Computed values

According to DFT (r2SCAN), a complex of one oxygen vacancy and one added hydrogen atom near the boundary between an amorphous Al2O3 film and bixbyite-phase In2O3(001) (in bixbyite In2O3, 0.0 Å from interface 1) (remark: one site in one model; the passivant doesn't stay bonded at the defect; a nearby site is lower; a lower state of another sort isn't counted; the same calculation in HSE06 missed its lab check) has a (+3/+1) charge-transition level measured from the valence-band top of bixbyite In2O3 of 1.13 eV.